perovskite SrTiO3 with 7 Ca for Sr in 8 formula units (one quasi-random cell, stress-free, space group Pm, pseudocubic axes a ≤ b ≤ c) was studied in r²SCAN+rVV10 (remark: not checked against measurements; the perovskite cell's tilts and polarity may come from its cation order), where its max. cell-angle deviation from 90° equals 0.7 °.